When beta-LiAl (Fd-3m) (at 7.5 GPa) is calculated with r2SCAN, the theoretical E_gap is 0.00 eV. In the lab, LiAl (NaTl type, Fd-3m) at ambient pressure shows a band gap of 0 eV (metallic, no gap).
We ran r2SCAN on ScTaInAs (Pmmn) and found that its theoretical E_gap is 0.00 eV.
When Ge3N4 (germanium(IV) nitride) (I-43d, No. 220) is calculated with PBE0@PBE, the theoretical E_gap is 4.07 eV.
When ilmenite magnesium metastannate is calculated with HSEsol, the theoretical E_gap is 4.07 eV. When MgSnO3 (phase not stated) is measured, the optical gap is 3.38 eV (film, direct allowed, spray-deposited from 1:1 Mg:Sn solution, annealed at 500 C, Tauc plot).
When NbMoSe4 (P-6m2, No. 187) ((0001) biaxial strain, ε = -0.75%) is calculated with PBEsol, the theoretical E_gap is 0.00 eV.
We ran HSE06@PBE on Ba2LaAg5S6 (C2/m, No. 12) and found that its theoretical E_gap is 2.36 eV.
We ran HSE06@PBE on CsTlF3 (Fm-3m) (-0.8% biaxial strain in the (110) plane) and found that its theoretical E_gap is 3.25 eV.
We ran PBEsol on B2CS (R3m, No. 160) and found that its theoretical E_gap is 0.77 eV.
When beta-NaS (P63/mmc) (at 4 GPa) is calculated with GW (G0W0@PBE), the theoretical E_gap is 2.97 eV.
When PbMg2SeTe2 (Cm, No. 8) (keeping the PbCd2SeTe2 lattice) is calculated with optB86b-vdW+U, the theoretical E_gap is 1.28 eV.
When HfTa2C3 (P-3m1, No. 164) is calculated with WC+SOC, the theoretical E_gap is 0.00 eV.
When Hf2SnO6 (P-3m1, No. 164) is calculated with HSE06@PBE, the theoretical E_gap is 4.16 eV.
We ran PBEsol on Sc2GaIn3N6 (Cm, No. 8) ((100) biaxial strain, ε = -2%) and found that its theoretical E_gap is 1.37 eV.
We ran PW91 on MgPb2Se2Te (Imm2) and found that its theoretical E_gap is 0.90 eV.
We ran HSE06@PBE on wurtzite-derived zinc silicon nitride (-1.5% uniaxial deformation along [100]) and found that its theoretical E_gap is 5.01 eV.
When ordered Sn0.5Ge0.25Si0.25 (C2/m, No. 12) (+4.5% (100) biaxial strain, out-of-plane dimension fixed) is calculated with HSE06, the theoretical E_gap is 0.00 eV.
We ran optB88-vdW on ordered Sn0.2Si0.8C (P3m1, No. 156) and found that its theoretical E_gap is 0.87 eV.
When ordered ZnSe0.5Te0.5 (P3m1, No. 156) is calculated with HSE06@PBE, the theoretical E_gap is 1.36 eV. Measurements on ZnSe0.5Te0.5 (alloy, F-43m) find a band gap of 2.3 eV.
When ordered Ba1.5Sr0.5OI2 (Cm, No. 8) ([010] axis strained by -3.6%, remaining dimensions unchanged) is calculated with HSE06@PBE, the theoretical E_gap is 4.25 eV.
When a sheet of CdZnCl4 (+1% biaxial strain in its plane) is calculated with HSE06, the theoretical E_gap is 5.45 eV.
We ran rev-vdW-DF2 on ordered W0.25Mo0.75Te2 (Imm2, No. 44) (sheared by +3% between the [001] and [010] axes) (remark: doubtful: the k-points may have missed a band edge, or a crossing of bands) and found that its theoretical E_gap is 0.73 eV.
When Na5NiSO2 (P4/mmm) (+2% biaxial strain in the (100) plane) is calculated with PBE, the theoretical E_gap is 0.00 eV.
When Al2AsSb (Pmn21) (-3% uniaxial strain along [010]) is calculated with PBEsol, the theoretical E_gap is 0.76 eV.
We ran PBE on SnGe (Imm2) (-0.5% biaxial strain in the (001) plane) and found that its theoretical E_gap is 0.00 eV.
When Ba2OFCl (Cmme, No. 67) is calculated with PBE (remark: doubtful), the theoretical E_gap is 3.06 eV.
We ran PBE0@PBE on ordered WS1.75Se0.25 (P3m1, No. 156) (sheared by +5.4% between the [1-100] and [0001] axes) (remark: doubtful: the k-points may have missed a band edge, or a crossing of bands) and found that its theoretical E_gap is 1.84 eV.
We ran PBE0@PBE on smithsonite (zinc carbonate) ((0001) biaxial strain, ε = -0.8%) and found that its theoretical E_gap is 6.67 eV.
We ran HSE06 on SnGeSi10 (Cm, No. 8) and found that its theoretical E_gap is 0.76 eV.
We ran PBE on ZrSn3O8 (P-4m2, No. 115) (remark: doubtful) and found that its theoretical E_gap is 2.01 eV.
We ran HSE06 on LaYO3 (lanthanum yttrium oxide) (P3m1, No. 156) (-0.75% uniaxial deformation along [0001]) and found that its theoretical E_gap is 5.53 eV.
We ran PBEsol on ordered Al0.5In0.5GaO3 (R3, No. 146) (keeping the ScInGa2O6 lattice) and found that its theoretical E_gap is 2.00 eV.
We ran HSE06@PBE on ordered Ga0.5Al0.5Sb (R3m, No. 160) and found that its theoretical E_gap is 0.62 eV.